{"compound": "monoclinic CuMnO₂", "system": "start: r²SCAN", "method": "spin-polarised G0W0@r²SCAN (with PBEsol+U's spin-orbit coupling added)", "band gap by G0W0 from r2SCAN with spin-orbit coupling [eV]": 1.60, "splitting of the conduction edge between the spins by G0W0 from r2SCAN with spin-orbit coupling [eV]": 0.00, "margin from the conduction edge up to the lowest empty d level by G0W0 from r2SCAN with spin-orbit coupling [eV]": 0.00}